Computed values

K2MnGeF6 (space group No. 148) ((0001) in-plane biaxial strain of -1%) was studied in PBEsol, where its largest atomic spin magnetic moment equals 4.502 μ_B, its strain-induced change in total energy equals 1.119 meV/atom and its average in-plane stress (tensile positive) equals -0.929 GPa.

Within PET-OMat-S (machine-learned potential), NiAg2Cu5 (space group No. 47) is found to have a bulk modulus of 130 GPa.

Within SOGGA11, δ-tantalum nitride (space group No. 225) is found to have a bulk modulus of 350 GPa. As measured, TaN (phase not stated) has a bulk modulus of 288 GPa.

Within r2SCAN, B20 chromium monogermanide (-0.75% [111] uniaxial strain) is found to have an electronic density of states near the Fermi level (within about 0.2 eV) of 0.537 states/eV per atom, a spin polarization ratio near the Fermi energy of -38.83 % and a largest atomic spin magnetic moment of 2.090 μ_B.

3R-niobium disulfide (+3% [11-20] uniaxial strain) was studied in TASK (remark: doubtful: the average over energy may be far from the value at the Fermi level itself, and can even change the other way), where its electronic density of states near the Fermi level (within about 0.2 eV) equals 0.873 states/eV per atom.

Within RS-DDH, Ba2Sc2O5 (space group No. 55) (under an applied pressure of 4 GPa) is found to have an onset energy of strong light absorption (abs. coeff. 10/μm) of 6.132 eV, a spectral reflectance at 589 nm of 10.61 %, a RI at 589 nm of 1.966, an Im(ñ) at 589 nm of 0.000, a RI at 193 nm of 2.530 and an Im(ñ) at 193 nm of 0.205.

Within HSEsol+SOC, Ti2Au2AlIn (space group No. 115) is found to have a computed electronic band gap of 0.84 eV.

Cr2Rh2CoNi (space group No. 6) was studied in r2SCAN (remark: doubtful: a missing or small moment may come from starting with too little spin, or none), where its E_form equals 0.13 eV/atom.